the gas-phase dissociation MoCpH(CO)3 → MoCpH(CO)2 + CO; r²SCAN-D4//ωB97X-D3(BJ) (remark: not checked against measurements; a ground state's spin is unsure); bond dissociation energy at 0 K 2.40 eV
the gas-phase dissociation AlH2I → AlH2 + I; PBE0-D3(BJ)//ωB97X-D3(BJ) (remark: not checked against measurements); bond dissociation energy at 0 K 3.56 eV
Ge(NH2)2 + Cl channel of gas-phase GeCl(NH2)2 dissociation; B2GP-PLYP-D3(BJ)//ωB97X-D3(BJ) (remark: not checked against measurements); bond dissociation energy at 0 K 1.99 eV
SI + I channel of gas-phase SI2 dissociation; CCSD(T)//ωB97X-D3(BJ) (remark: not checked against measurements); bond dissociation energy at 0 K 1.53 eV
vapor-phase CH2FCHF splitting into neutral CH2F and CHF fragments, parent molecule: 1,2-difluoroethyl radical; ωB97M-V//ωB97X-D3(BJ) (remark: not checked against measurements); bond dissociation energy at 0 K 3.74 eV
vapor-phase Ni(C2H4)(CO)2 splitting into neutral Ni(C2H4)(CO) and CO fragments; B2GP-PLYP-D3(BJ)//ωB97X-D3(BJ) (remark: not checked against measurements); bond dissociation energy at 0 K 1.84 eV
the gas-phase dissociation YCl3(AsH3) → YCl2(AsH3) + Cl; ωB97M-V//ωB97X-D3(BJ) (remark: not checked against measurements); bond dissociation energy at 0 K 5.75 eV
gas-phase dissociation InMeF2 → InMeF + F; r²SCAN-D4//ωB97X-D3(BJ) (remark: not checked against measurements); bond dissociation energy at 0 K 4.70 eV